{"compound": "B-Nb2O5", "space_group": "C2/c", "system": "interstitial C", "method": "DFT-HSE06", "remark": "a lower state may be missing; this method missed its lab check on levels", "no-phonon line energy for hole trapping by the defect in charge state +3 [eV]": 3.40, "reorganization energy for hole capture by the q = +3 defect [eV]": 1.04, "average vibrational quantum for hole capture by a center of charge +3 [meV]": 89, "lower-bound Huang-Rhys factor for capture of a hole by the defect with charge +3": 11.7, "ΔEb (classical, nonradiative hole capture, q = +3) [eV]": 1.33, "PL peak position for radiative hole capture by the +3 charge state [eV]": 2.35}
{"compound": "Si", "system": "niobium on a lattice site", "method": "r2SCAN with HSE06 band edges", "no-phonon line energy for hole trapping by the defect in charge state -1 [eV]": 0.71}